DFT results

DFT-PBEsol run on As₂Ga₃Sb(010) slab (Imm2, orthorhombic), 18.5 Å film finished: electron affinity = 4.06 eV
DFT-PBE run on cubic perovskite barium zirconium oxide, nickel replacing zirconium, 1 in 8 finished: lattice constant a = 4.191 Å, mean distance from the doped site to its 6 nearest neighbours = 2.005 Å, change in volume per atom = -2.620 %
DFT-PBE run on Pd-Ni-Au compound PdNiAu₂ (P4/mmm, tetragonal) finished: lattice constant a = 2.894 Å, lattice constant c = 7.390 Å, density = 15.00 g/cm³, mean distance to the nearest neighbour = 2.714 Å, shortest distance between two atoms = 2.669 Å
BLYP run on NaNO2 (Imm2) (remark: doubtful: it includes the strain energy of another functional's geometry) finished: formation energy = -0.95 eV per atom [experimental value: formation enthalpy -359 kJ/mol (rhombic, 298 K)]